{"compound": "BaPdH", "space_group": "Cmcm", "system": "(010) surface", "method": "DFT-r2SCAN", "surface energy [J/m2]": 0.40}
{"compound": "SrTa4W3As2", "space_group": "P4/mmm", "system": "(001) surface, another cut", "method": "DFT-r2SCAN", "surface energy [J/m2]": 1.11}
{"compound": "BaRhGe3(103) slab", "space_group": "I4mm, tetragonal", "method": "DFT-PBE", "surface energy [J/m2]": 0.80}
{"compound": "AcS(21-30) slab", "space_group": "P-6m2, hexagonal", "method": "r2SCAN+rVV10", "surface energy [J/m2]": 0.95}
{"compound": "ReSiB2P3", "space_group": "P63mc", "system": "(11-22) surface", "method": "DFT-r2SCAN", "remark": "may be polar", "surface energy [J/m2]": 2.08}
{"compound": "NdAg2Si2", "space_group": "I4/mmm", "system": "(112) surface", "method": "DFT-r2SCAN", "surface energy [J/m2]": 1.18}
{"compound": "LaPd3Se4(210) slab", "space_group": "Pm-3n, cubic", "method": "r2SCAN+rVV10", "surface energy [J/m2]": 0.96}
{"compound": "PdBi(10-12) slab", "space_group": "P6_3/mmc, hexagonal", "method": "DFT-PBE", "surface energy [J/m2]": 0.68}